Simulation summary

According to r²SCAN on r²SCAN+rVV10 geometries, a surface Pd atom (bonded to 9 Pd, and to F of the adsorbate; level with the adsorbate-free surface's top heavy atom; one of 6 alike) beside reacted XeF2 (split into Xe (on Pd) and 2 × F (on Pd)) on bare (111)-oriented palladium surface (adsorption density 0.95 nm⁻²) (remark: other products may be lower) has a Pd Bader charge (ground state) of 0.15 e, a final-state Bader charge of Pd, including the core-hole charge of 0.30 e and a range of initial-state Pd 3d5/2 core-level shifts among like atoms (max − min) of 0.13 eV.